First-principles data

Calculations on a Ga atom (bonded to 4 O; 3.97 Å from the defect) at an O vacancy (charge 0; the missing O was bonded to 1 Ga and 3 Zn; nearest metals Ga at 1.6 Å, Zn at 1.7 Å, Zn at 2.5 Å, Zn at 2.6 Å and Zn at 3.7 Å) in reduced-density amorphous InGaZnO₄ (ρ = 5.24 g cm⁻³) with r2SCAN meta-GGA (remark: such values missed their lab check; a learned potential made the glass) yield a gallium-71 quadrupolar coupling C_Q of -12.0 MHz and a η_Q of 0.66.